First-principles data

r²SCAN+rVV10 predicts that the reaction SiH4(g) → SiH3* + H* (dissociative adsorption) at two neighbouring atoms of a step's edge (bare C and bare C) on stepped (0001) surface of 4H-SiC (bilayer step height), all other surface sites capped by H (2.62 nm² cell) has a length of the new Si-C bond in the product of 1.91 Å and a length of the new H-C bond in the product of 1.10 Å.